compound & symmetry & theory & remark & mean Fe-site bond distance (CN = 6) [Å] \\
\hline
Sr2CaFe3Si6 & C2/m & DFT (PBEsol) & - & 2.314 \\
Ga$_{2}$FeS$_{4}$ & C2/m & rVV10 & - & 2.343 \\
Fe$_{2}$O$_{5}$ & C2/m & DFT (PBEsol) & not the ground state & 1.819 \\
InFeAg$_{2}$O$_{4}$ & C2/m & DFT (PBEsol) & - & 2.050 \\